DFT results

- AlCo3 [Fm-3m, No. 225]: GGA-PBEsol density of states N(E) averaged over approximately E_F ± 0.2 eV 1.174 states/eV per atom, average electron speed at the Fermi level 2.217 10⁵ m/s, spin polarisation near the Fermi level -63.96 %, maximum site-projected spin moment 1.701 μ_B
- Si2TaZr3 [Fmm2, No. 42], (110) surface, 6.8 Å film: PET-MAD-S 1.6 (machine-learned potential) specific surface energy 2.28 J/m2
- CuLaOTe [P4/nmm, No. 129], neutral La monovacancy (VLa), 32-atom cell, from the pure elements: r2SCAN+D3(BJ) formation energy 7.93 eV
- Br2INa [P6_3/mmc, No. 194], (11-20) surface, 11.5 Å film: r2SCAN+D3(BJ) conduction band minimum below the vacuum level 4.49 eV
- TaRu3B [Pm-3m], neutral Ta-on-Ru antisite, 35-atom cell, from the pure elements: GGA-PBEsol formation energy 1.56 eV
- wurtzite BP, Co replacing B (CoB), 1 in 24: r2SCAN+rVV10 substitution energy E_sub 2.75 eV
- GaNbZn [P4/nmm, No. 129]: PET-OMAD-S (machine-learned potential) frequency of the lowest Γ-point optical mode (negative values denote imaginary frequencies) 69.29 1/cm
- O4RhTa [P2/c, No. 13], neutral Cu at an interstitial site (Cu_{i}), 48-atom cell, from the pure elements: OFR2 (remark: doubtful: it includes the strain energy of another functional's geometry) formation energy 3.26 eV
- AsSb2Te3Y6 [P-1, No. 2], neutral Te monovacancy (VTe) (site 2 of 2), 36-atom cell, from the pure elements: r²SCAN formation energy 4.12 eV
- Mo3Ti2 [C2/m, No. 12], (100) surface, 12.7 Å film: r²SCAN specific surface energy 2.44 J/m2
- K2RbSb3Sn [Cm, No. 8], (010) surface, 6.5 Å film: HISS+SOC calculated band gap E_g 0.18 eV
- CoIn2Mg2 [P4/mmm, No. 123]: rVV10 formation energy per atom 0.16 eV/atom
- Ru2CuAl3 [P4/nmm]: GGA-PBEsol frequency of the lowest Γ-point optical mode (negative values denote imaginary frequencies) 85.97 1/cm
- AuCa4N2Sn [Amm2, No. 38], (110) surface, 4.3 Å film: r2SCAN+D3(BJ) density of states N(E) averaged over approximately E_F ± 0.2 eV 0.449 states/eV per atom
- Hf4Rh3Ru [I4/mmm, No. 139], (100) surface, 9.0 Å film: GGA-PBEsol specific surface energy 1.82 J/m2
- CaNPt [P4_2/mmc, No. 131], neutral N interstitial (N_{i}), 24-atom cell, from the pure elements: HSE (remark: doubtful: it includes the strain energy of another functional's geometry) formation energy 2.66 eV
- CCr2Zn [P6_3/mmc, No. 194], neutral Zn monovacancy (VZn), 32-atom cell, from the pure elements: BLYP (remark: doubtful: it includes the strain energy of another functional's geometry) formation energy 2.09 eV
- Ba2LaRuO6 [P-1], P substituting for Ru, 1 in 4: r2SCAN+D3(BJ) (remark: not the ground state) total spin moment per cell 9 μ_B, maximum site-projected spin moment 1.801 μ_B
- AlIrMo [Imma, No. 74], (100) surface, 13.7 Å film: r2SCAN+SOC WF 5.02 eV
- NiAgBi2 [P-3m1]: PET-OMat-S (machine-learned potential) bulk elastic modulus 64 GPa
- CaI6KSb [P312, No. 149], (11-20) surface, 7.8 Å film: r²SCAN specific surface energy 0.16 J/m2
- Mn4Sn4Y3 [Immm, No. 71]: PET-OMat-S (machine-learned potential) formation energy per atom -0.33 eV/atom
- ordered Pd4Se0.5S0.5 [P-4, No. 81]: PET-MAD-S 1.6 (machine-learned potential) Hill-averaged shear modulus G_H 38.50 GPa, VRH Young's modulus 105.9 GPa, highest zone-center phonon frequency of the computed cell 266.0 1/cm, mixing energy relative to Pd4Se and Pd4S in the P-421c structure -0.089 meV per atom, Poisson's ratio from the Hill-averaged bulk and shear moduli 0.375, longitudinal sound speed in the polycrystalline material 4.315 km s⁻¹
- La2Pd [R-3m, No. 166]: LDA density of states N(E) averaged over approximately E_F ± 0.4 eV 1.213 states/eV per atom
- MoTa [P4/nmm, No. 129], (100) surface, 6.4 Å film: r²SCAN mean nearest-neighbor separation 2.586 Å, distance between the top and bottom atomic planes of the slab 4.706 Å, shortest interatomic distance 2.512 Å
- W5Mo3 [Pmm2], neutral O interstitial, 32-atom cell: BEEF-vdW density of states N(E) averaged over approximately E_F ± 0.4 eV 0.567 states/eV per atom
- Ta2MoN3 [P-62m], neutral Mo vacancy, 36-atom cell: SCAN+rVV10 density of states N(E) averaged over approximately E_F ± 0.4 eV 0.266 states/eV per atom
- AgAsGa2Se2 [I-4m2, No. 119], (100) surface, 4.0 Å film: HSE calculated minimum direct energy gap 0.953 eV
- AmSb [R-3m, No. 166]: HSE density of states N(E) averaged over approximately E_F ± 0.4 eV 0.784 states/eV per atom, maximum site-projected spin moment 6.426 μ_B
- Ga3PdSc2 [P6_3/mmc, No. 194], (10-10) surface, 13.7 Å film: r²SCAN WF 3.52 eV
- AgInSTe [Cc, No. 9], (010) surface, 13.0 Å film: HSE calculated minimum direct energy gap 1.850 eV
- Co3Pt [I4/mmm, No. 139]: GGA-PBEsol density of states N(E) averaged over approximately E_F ± 0.2 eV 1.122 states/eV per atom, spin polarisation near the Fermi level -70.55 %, Hill-averaged shear modulus G_H 111.5 GPa, VRH Young's modulus 290.3 GPa, elastic modulus C11 322.3 GPa, elastic modulus C12 201.6 GPa